DFT results

With r2SCAN, we obtain for Pt5PdCo2Ni4 (Imm2) (remark: doubtful: the run may have ended in a false, metastable or unconverged electronic or spin state) an average DOS within approximately ±0.4 eV of the Fermi level of 0.927 states/eV per atom.

Calculations on a Sr-for-Y substitution (Sr_Y) (8-fold site) in Y3TaO7 (Cmcm) (1 in 12) with MACE-MPA-0 (machine-learned potential) yield an energy of substitution of 1.87 eV.

Calculations on Mn2CoAl2B2 (Cmmm) with r2SCAN yield an average DOS within approximately ±0.4 eV of the Fermi level of 0.360 states/eV per atom, a spin polarization near the Fermi level of 38.08 % and a largest single-site spin moment (m_max) of 0.656 μB.

With HSE06, we obtain for the (10-10) surface of WNi2 (P6/mmm) (3.5 Å film) a magnetization M of 0.75 μB per atom.

Calculations on Ba2Ag6As5 (I4/mmm) with r2SCAN (remark: without LO-TO splitting) yield a highest Γ-point phonon frequency of 214 1/cm.

With HSE06, we obtain for the (100) surface of BeZn2Te3 (Imm2) (4.2 Å film) an E_surf of 0.23 J m⁻².

Calculations on the (001) surface of FeRh2Al8 (Immm) (16.0 Å film) with r2SCAN (remark: not the ground state) yield a magnetization M of 0.10 μB per atom.

Calculations on a Te-for-I substitution (Te_I) in a sheet of Ca2MnI6 (1 in 24) with r2SCAN yield a calculated largest gap near EF of 1.847 eV and a calculated E_LUMO − E_HOMO of 0.699 eV.

With r²SCAN+SOC, we obtain for ZrTaW4 (P63mc) a calculated E_gap of 0.00 eV.

Calculations on a neutral S-on-Ge antisite in PtGeS2Se (C2/m) (30-atom cell, from the pure elements) with PET-OMat-S (machine-learned potential) (remark: doubtful: it includes the strain energy of another functional's geometry) yield a ΔEf of 2.73 eV.

Calculations on a Hf-for-Au substitution (Hf_Au) in L12 AuCu3 (Pm-3m) (1 in 8) with HSE06 yield an average DOS within approximately ±0.4 eV of the Fermi level of 0.266 states/eV per atom.

With PBEsol, we obtain for Pd2Te3 (R-3) an average DOS within approximately ±0.2 eV of the Fermi level of 0.583 states/eV per atom.